Computed values

Formula  Space group  System  Method  Remark  Result
La9Al3N2  P-3m1, trigonal  -  HSE12s  -  density of states within about 0.4 eV of the Fermi level 0.655 states/eV per atom
ZrCo3Si2  P6/mmm, hexagonal  Ga-on-Si substitution (Ga_{Si}), 1 in every 12 substituted  vdW-DF2  doubtful: it includes the strain energy of another functional's geometry  substitution energy 0.78 eV
AuBiO2  -  (001) film, approximately 12 Å thick, indexed in the ordered unit cell, with Sb on the outermost Bi sites  DFT (PBEsol)  -  mean distance to the nearest neighbour 2.043 Å; height between the outermost atoms 9.169 Å; distance from a replaced site to the nearest atom of the rest of the film 2.027 Å
ScZr2Zn5  I4/mmm, tetragonal  (100) surface, slab thickness = 6.6 Å  DFT-LDA  -  density of states within about 0.2 eV of the Fermi level 0.861 states/eV per atom
ordered YSn1.5Si0.5  C222_1, orthorhombic  -  HSE06 hybrid DFT  -  calculated band gap 0.00 eV
BeTlSbCl6  P3, trigonal  sheet, 2-layer-thick film  DFT-LDA  -  electron effective mass 3.95 electron masses
NbMo4Cr  P4/mmm  -  DFT (PBEsol)  -  elastic constant C33 449.6 GPa; elastic constant C44 82.46 GPa; Poisson's ratio (Hill average) 0.322; longitudinal speed of sound in a polycrystal 6.394 km/s; transverse speed of sound in a polycrystal 3.279 km/s; elastic Debye temperature 443.3 K
Sc3AgIn2  P4/mmm, tetragonal  -  PET-MAD-S 1.6 (machine-learned potential)  -  formation energy -0.45 eV per atom